α-Al2O3 in R-3c, Mg on Al's site next to Mg on Al's site, charge -1, spin 1/2, about C1 symmetry, nucleus: Al with 6 O at 1.83 to 1.95 Å, 1.95 Å from the atom with the most spin; r2SCAN on HSE06 geometries (remark: the isotropic part lacks core polarization); a_iso(²⁷Al) -12.5 MHz; axial part b of the aluminum-27 hyperfine interaction (A∥ = A_iso + 2b) 0.66 MHz
surface-hydroxylated m-HfO2(001) (7.6 OH_br/nm²), Hf atom (in C3H8HfN; bonded to N, and to 4 O of the surface) of the adsorbed product of the step O-H* + (O)2Hf(NEtMe)2* → (O)3Hf(NEtMe)* + HNEtMe (earlier: Hf(NEtMe)4 binds at O-H and loses NEtMe as HNEtMe, then the grafted group loses NEtMe as HNEtMe to another O-H), coverage = 0.95/nm2; r2SCAN+rVV10 (remark: the product may have lower forms); Hf–N bond length 2.03 Å; shortest Hf–O_surf bond distance 2.00 Å; maximum bond length r_max(Hf–O_surf) 2.09 Å; z coordinate relative to the highest non-hydrogen atom of the slab without adsorbate 0.8 Å
tungsten hemicarbide in P$\bar{3}$1m, Mn dopant on a C site, the lowest of the inequivalent sites, rich limits set by the pure elements or spontaneous vacancies, ignoring other compounds; RPBE on r2SCAN geometries (remark: not checked against measurements); defect formation energy of dissolved Mn, W-rich chemical potentials, bulk Mn reference 3.43 eV; defect formation energy of dissolved Mn, C-rich chemical potentials, bulk Mn reference 3.53 eV
amorphous Ga-Zn oxide (Ga:Zn = 2:1), O atom (bonded to 2 Ga and 1 Zn; 2.38 Å from the defect) at interstitial H (charge -1; as H on metal; nearest metals Ga at 1.6 Å, Zn at 2.1 Å, Ga at 2.3 Å, Ga at 2.9 Å and Ga at 3.1 Å); HSE06 on r2SCAN geometries (remark: such values missed their lab check; a learned potential made the glass; usually not the lowest form at this charge; includes a lasting rearrangement of the glass); ¹⁷O quadrupolar coupling constant C_Q 3.60 MHz
amorphous multicomponent oxide with In, Ga and Zn cations in a mole ratio of 2:1:3, Zn atom (bonded to 4 O; 3.00 Å from the defect) (the higher in coupling of 2 such) at interstitial H (charge -1; as a hydroxyl; nearest metals In at 2.5 Å, In at 2.5 Å, Zn at 2.9 Å, In at 2.9 Å and Zn at 3.0 Å); r2SCAN meta-GGA (remark: such values missed their lab check; a learned potential made the glass; metals trap two of the electrons, and in HSE06 such forms are almost never as stable as charge +1; includes a lasting rearrangement of the glass); ⁶⁷Zn NMR quadrupolar coupling parameter C_Q 27.5 MHz; η_Q 0.61
amorphous In-Zn-O with In:Zn = 2:1, O atom (bonded to 4 In at 2.11 to 2.30 Å), quenched, defect-free, sample ID 4; r2SCAN with semicore states (remark: such values missed their lab check; a learned potential made the glass); ¹⁷O quadrupolar coupling constant C_Q 4.35 MHz
4H-SiC in P6_3mc, chlorine-boron pair (Cl_{C}–B_{Si}), 4H polytype, charge +1, spin 1/2, on the hexagonal site of C and the quasi-cubic site of Si, about C1 symmetry, nucleus: C with 4 Si at 1.83 to 1.91 Å, 1.83 Å from the atom with the most spin; r2SCAN on HSE06 geometries (remark: in a test radical the isotropic part was over 25% off the all-electron value); A_iso(¹³C) 32.9 MHz; axial component b of the carbon-13 hyperfine tensor (A∥ = a + 2b) 1.61 MHz
CH3C(O)2CHC(C)O adsorbed on the Rh(100) surface; RPBE//rev-vdW-DF2 (remark: the same calculation in rev-vdW-DF2 missed its lab check); energy of formation from CH4(g), H2O(g) and H2(g) 8.44 eV
gas-phase proton-transfer reaction W(NH2)3Br2 + NH3 → W(NH2)4Br + HBr; ωB97X-D3(BJ); S(TS) − S(separated reactants) at 298 K and 1 bar on the doublet spin surface -137.7 J/(mol K); ZPE correction to the doublet barrier height measured from the isolated reactants -7.6 kJ/mol
Al(NMe2)3 adsorbed on Si(111), with one H on each top Si atom, molecular adsorbate, areal density 0.87 nm⁻²; HSE06-D3//r2SCAN+rVV10 (remark: not checked against measurements; counts from the monomer, though the vapour can be largely dimers); E_ad (negative values indicate attraction to the surface) -0.76 eV
H loss from SiHCl3* to give SiCl3* and H* on the Si-terminated (112) facet of tetragonal-phase MoSi2 already carrying 19.4 Mo adatoms per nm², 1.24 nm² surface supercell; harmonic transition-state theory on RPBE//rev-vdW-DF2 (remark: the path may rise further; only an estimate, as no saddle converged; may be too fast, as any rise to the separated fragments isn't counted; further bonds break past the saddle); log10 of the fraction of gas-phase collisions with the surface that lead to reaction at 300 °C -7.2
amorphous In-Zn-O with In:Zn = 1:1, O atom (bonded to 2 In and 2 Zn; 2.89 Å from the defect) at interstitial H (charge -1; as a hydroxyl; nearest metals In at 2.6 Å, Zn at 2.6 Å, In at 2.6 Å, In at 2.9 Å and Zn at 2.9 Å); r2SCAN meta-GGA (remark: not checked against measurements; a learned potential made the glass; metals trap two of the electrons, and in HSE06 such forms are almost never as stable as charge +1; includes a lasting rearrangement of the glass; without the cell's charged background, about 0.2 eV higher per unit of positive charge; with the core hole its sign may differ); initial-state oxygen 1s core-electron binding energy minus its mean value in the film without defects 0.44 eV; initial-state O 1s core-level binding energy shift relative to the same atom in the defect-free structure 0.22 eV
MgCp2 adsorbed on hydroxylated hexagonal La2O3(0001), with 10.0 OH per nm², molecular adsorbate, areal density 0.83 nm⁻²; r2SCAN+rVV10 (remark: partly dissociated, with a bond stretched by over 18%; one of several forms of this termination; the surface is metastable, as it has a lower form; a bond of the surface opens); adsorbate net charge from Bader analysis 0.02 e; VL shift upon adsorption 1.29 eV
a free-standing (101) film of 8 cation layers cut from polar orthorhombic (Pca21) Hf0.5Zr0.5O2, polar axis c, Hf and Zr in alternate planes, with 1 × (F⁻ added on the positive face and O replaced by F on the negative face) per 37 Å² cell; LDA on r2SCAN+rVV10 geometries (remark: not checked against measurements; the bare film is only metastable); surface charge-pair formation energy E_f with respect to the clean film (per pair, HF in, H2O out, favorable if negative) -3.916 eV
gallium nitride (GaN), zinc-lithium pair (Zn_{Ga}–Li_{Ga}), spin-polarized, total moment 1 μB at charge state 0 and 2 μB at charge state -1, not the lowest-energy structure but a metastable one at charge state 0; DD-r2SCAN (remark: may be a broken-symmetry spin state); acceptor ionization energy (-1/0) 0.66 eV; (-1/0) CTL below the CBM 3.03 eV
BN in F-43m, interstitial Mn, in the lowest form on its migration path; r2SCAN meta-GGA (remark: a rival form or path lies close; not checked against measurements); lowest of the three principal elastic dipole components, charge +2, Fermi level pinned to the VBM (positive = lattice dilation) 22.3 eV; intermediate principal value of the elastic dipole tensor (positive = expansive) for charge state +2, Fermi level at the VBM 22.3 eV; largest principal value of the elastic dipole tensor in charge state +2 with the Fermi level at the VBM (positive for lattice expansion) 66.7 eV